{"compound": "SrZn₂GaSi", "space_group": "I4mm, tetragonal", "system": "+2.4% uniaxial strain along [100], other dimensions held", "method": "MACE-MPA-0 (machine-learned potential)", "remark": "without LO-TO splitting", "top optical phonon [cm-1]": 285}
{"compound": "CaBi₂HfO₆", "space_group": "R3, rhombohedral", "system": "-3.6% biaxial strain in the (0001) plane", "method": "DFT (PBEsol)", "remark": "without LO-TO splitting", "top optical phonon [cm-1]": 666}
{"compound": "MgHfFe₄", "space_group": "F-43m, cubic", "method": "PET-OMat-S (machine-learned potential)", "remark": "without LO-TO splitting", "top optical phonon [cm-1]": 332}
{"compound": "HfSn2O6", "space_group": "P-31m", "system": "+2.4% uniaxial strain along [0001]", "method": "DFT (PBEsol)", "remark": "without LO-TO splitting", "top optical phonon [cm-1]": 697}
{"compound": "MnZrF₆", "space_group": "Fm-3m, cubic", "system": "on the lattice of MnTiF6", "method": "r2SCAN meta-GGA", "remark": "without LO-TO splitting", "top optical phonon [cm-1]": 747}
{"compound": "SbH", "space_group": "Ama2, orthorhombic", "method": "vdW-DF2", "remark": "doubtful: it relaxed to a cell whose proportions differ from the given one's by over 8%; without LO-TO splitting", "top optical phonon [cm-1]": 1774}
{"compound": "GaNbO₄", "space_group": "C2/m, monoclinic", "system": "+1.5% biaxial strain in the (001) plane, other dimensions held", "method": "r2SCAN meta-GGA", "remark": "without LO-TO splitting", "top optical phonon [cm-1]": 898}
{"compound": "Ca₂YS₃", "space_group": "P-3m1, trigonal", "system": "-1.5% uniaxial strain along [0001]", "method": "PET-OMat-S (machine-learned potential)", "remark": "without LO-TO splitting", "top optical phonon [cm-1]": 297}
{"compound": "TaNbC2", "space_group": "P-6m2", "method": "HISS", "remark": "without LO-TO splitting", "top optical phonon [cm-1]": 711}
{"compound": "MgScPdCu", "space_group": "F-43m, cubic", "method": "DFT (PBEsol)", "remark": "without LO-TO splitting", "top optical phonon [cm-1]": 276}
{"compound": "BaPdCuGa", "space_group": "R3m, rhombohedral", "system": "+3% biaxial strain in the (0001) plane, other dimensions held", "method": "DFT (PBEsol)", "remark": "without LO-TO splitting", "top optical phonon [cm-1]": 175}
{"compound": "PdTe₅", "space_group": "P2/m, monoclinic", "system": "+1.8% shear strain between [100] and [010]", "method": "HSE06 hybrid DFT", "remark": "without LO-TO splitting", "top optical phonon [cm-1]": 189}